Calculated properties

When Ga(OH)F2 [C2/c] is calculated with r2SCAN, the formation energy from the elements is -2.24 eV/atom.
We ran r2SCAN on NbCoB [#189] and found that its formation energy from the elements is -0.56 eV/atom.
We ran r2SCAN on K2MgSn [#63] (NSP calculation) and found that its formation energy from the elements is -0.25 eV/atom.
When Th2AsON [#10] is calculated with HSE06, the formation energy from the elements is -2.43 eV/atom.
When K2NaOsO6 [#225] is calculated with PBE, the formation energy from the elements is -1.28 eV/atom.
When Li4BeN2 [#8] is calculated with r2SCAN, the formation energy from the elements is -0.59 eV/atom.
We ran r²SCAN+rVV10 on LaBi2 [#139] and found that its formation energy from the elements is -0.76 eV/atom.
When UTa5Ga4 [#83] is calculated with r2SCAN, the formation energy from the elements is -0.16 eV/atom.
We ran r2SCAN on ZrCo2NiB2 [Cmmm] and found that its formation energy from the elements is -0.48 eV/atom.
We ran PBE on Cs3BAs2 [#71] and found that its formation energy from the elements is -0.36 eV/atom.
We ran r2SCAN on Pb2(SO4)F2 [C2/c] and found that its formation energy from the elements is -1.92 eV/atom.
We ran PBE on O'3-NaNiO2 [#12] and found that its formation energy from the elements is -1.12 eV/atom.
When CoMnSe2 [#8] is calculated with r2SCAN, the formation energy from the elements is -0.56 eV/atom.
When LaMgAgZn [F-43m] is calculated with r2SCAN, the formation energy from the elements is -0.30 eV/atom.
When Ba2La2Cu4O9 [P4mm] is calculated with r2SCAN, the formation energy from the elements is -2.12 eV/atom.
We ran r²SCAN+U on BaNiO2 [#46] and found that its formation energy from the elements is -1.85 eV/atom.